When CsLaHf2Se6 (P-6m2) is calculated with DFT (PBEsol), the formation energy from the elements is -1.3 eV atom⁻¹.

We ran DFT (PBE) on GaAl3N4 (Cm) (remark: doubtful: it includes the strain energy of another functional's geometry) and found that its formation energy from the elements is -1.2 eV atom⁻¹.

We ran MACE-MPA-0 (machine-learned potential) on NaAlGe (F-43m) and found that its formation energy from the elements is 0.0 eV atom⁻¹.

When β-Pb3P2O8 (R-3m) is calculated with DFT (PBEsol), the formation energy from the elements is -2.0 eV atom⁻¹. When Pb3P2O8 (C2/c) is measured, the formation enthalpy is -620.3 kcal/mol, or -2.069 eV/atom (single crystal, 298 K).

We ran DFT (PBE) on Pd11Ni2Ga3Al2 (C2/m) and found that its formation energy from the elements is -0.5 eV atom⁻¹.

When PdAs2 (C2/c) is calculated with DFT (r2SCAN) (remark: doubtful: it includes the strain energy of another functional's geometry), the formation energy from the elements is -0.3 eV atom⁻¹.

When CoGe2 (P-3m1) is calculated with PET-OMat-S (machine-learned potential), the formation energy from the elements is 0.1 eV atom⁻¹.

When FePt2Ni (P-6m2) is calculated with DFT (PBE) (remark: doubtful: it includes the strain energy of another functional's geometry), the formation energy from the elements is -0.1 eV atom⁻¹.

When a 2D form of HfSnS2Se2 is calculated with DFT (PBE), the formation energy from the elements is -0.8 eV atom⁻¹.

We ran DFT (PBE) on AlB5P6 (Amm2) (remark: doubtful: it includes the strain energy of another functional's geometry) and found that its formation energy from the elements is 0.1 eV atom⁻¹.

When Ru2IrNi (Pmm2) is calculated with DFT (PBE), the formation energy from the elements is 0.1 eV atom⁻¹.

When Ru2CoSn (P42/mmc) is calculated with DFT (PBE) (remark: doubtful: it includes the strain energy of another functional's geometry), the formation energy from the elements is 0.3 eV atom⁻¹.

When AlB5Sb6 (P-6m2) is calculated with PBE+D4 (remark: doubtful: it includes the strain energy of another functional's geometry), the formation energy from the elements is 1.0 eV atom⁻¹.

We ran PBE+D3 on InGa2AlO6 (R3) (remark: doubtful: it includes the strain energy of another functional's geometry) and found that its formation energy from the elements is -2.1 eV atom⁻¹.

When BaCaZr2O6 (Imm2) is calculated with RPBE (remark: doubtful: it includes the strain energy of another functional's geometry), the formation energy from the elements is -3.1 eV atom⁻¹.

We ran DFT (PBE) on PbSb2Te4 (I-4m2) and found that its formation energy from the elements is -0.1 eV atom⁻¹.